Calculated properties

compound & system & theory & remark & integrated IR absorption intensity per cell, summed over both in-plane polarisations [km/mol] \\
\hline
α-cristobalite SiO2(101) with 4.9 single silanols per nm² & band of the torsion of CH3 bonded to C (one mode per cell) at the reacting site after the step O-H* + Si(nPr)Cl3 → O-Si(nPr)Cl2* + HCl, 1.6 nm² cell & DFT (PBEsol) & not checked against measurements; the product may have lower forms; less sure, as it couples to atoms that were held; rough, from few k-points & 0.3 \\